Computed values

WPI, 2D sheet by PBEsol => electronic density of states near the Fermi level (within about 0.2 eV) 0.588 states/eV per atom
tetragonal Ru2WTi (P4/mmm, tetragonal) by PBEsol => electronic density of states near the Fermi level (within about 0.2 eV) 0.688 states/eV per atom, average Fermi velocity 4.745 10⁵ m/s
MoPtS4 (C2/m) by optB88-vdW => electronic density of states near the Fermi level (within about 0.2 eV) 0.526 states/eV per atom
C54 TiSi2, (001) biaxial strain, ε = +1% by PBEsol => electronic density of states near the Fermi level (within about 0.2 eV) 0.364 states/eV per atom, E_strain 2.746 meV/atom, mean in-plane stress σ∥ (positive = tensile) 3.241 GPa
rhombohedral ordered KBa1.5Sr1.5 (R3m, rhombohedral) by PBE => electronic density of states near the Fermi level (within about 0.2 eV) 1.414 states/eV per atom
eta2-CuAl, uniaxial [001] strain of +4.5% by LDA => electronic density of states near the Fermi level (within about 0.2 eV) 0.209 states/eV per atom, E_strain 13.19 meV/atom, tension-positive uniaxial stress 7.079 GPa
monoclinic Cu5Ni2 (C2/m, monoclinic), -3% biaxial strain in (001), no Poisson relaxation by PBE => electronic density of states near the Fermi level (within about 0.2 eV) 0.556 states/eV per atom, E_strain 26.74 meV/atom, mean in-plane stress σ∥ (positive = tensile) -12.78 GPa
trigonal PdCo2 (P-3m1, trigonal), uniaxial [0001] strain of -0.75% by PBEsol => electronic density of states near the Fermi level (within about 0.2 eV) 0.885 states/eV per atom, average Fermi velocity 3.646 10⁵ m/s, spin polarization P close to the Fermi level -62.94 %, maximum atom-resolved spin moment 1.789 Bohr magnetons
CuNiO2 (P4/mmm) by r²SCAN (remark: doubtful) => electronic density of states near the Fermi level (within about 0.2 eV) 0.782 states/eV per atom, average Fermi velocity 4.309 10⁵ m/s
orthorhombic Ni2PdCo3Fe2 (Pmm2, orthorhombic) by WC => electronic density of states near the Fermi level (within about 0.2 eV) 0.787 states/eV per atom, spin polarization P close to the Fermi level -57.94 %, maximum atom-resolved spin moment 2.843 Bohr magnetons
ReRu (P3m1), +3% biaxial strain in the (0001) plane by PBEsol => electronic density of states near the Fermi level (within about 0.2 eV) 0.764 states/eV per atom, E_strain 51.88 meV/atom, mean in-plane stress σ∥ (positive = tensile) 18.91 GPa
SbNbP2I2 (P-6m2) by LDA => electronic density of states near the Fermi level (within about 0.2 eV) 0.691 states/eV per atom
rhombohedral GaFe3Mn3Si (R3m, rhombohedral), uniaxial [0001] strain of +1.5% by PBE (remark: doubtful) => electronic density of states near the Fermi level (within about 0.2 eV) 0.569 states/eV per atom, spin polarization P close to the Fermi level 70.96 %, maximum atom-resolved spin moment 2.503 Bohr magnetons, E_strain 2.532 meV/atom, tension-positive uniaxial stress 4.734 GPa
hexagonal CaNa4CS (P-6m2, hexagonal), [11-20]–[0001] shear strain: +3% by PBE (remark: doubtful) => electronic density of states near the Fermi level (within about 0.2 eV) 0.122 states/eV per atom
orthorhombic Sn2CuAu (Pmma, orthorhombic), uniaxial [010] strain of +3% by r²SCAN => electronic density of states near the Fermi level (within about 0.2 eV) 0.351 states/eV per atom
tetragonal BiIn (P4/nmm, tetragonal), uniaxial [001] strain of -2.4% by PBEsol+SOC (remark: doubtful) => electronic density of states near the Fermi level (within about 0.2 eV) 0.221 states/eV per atom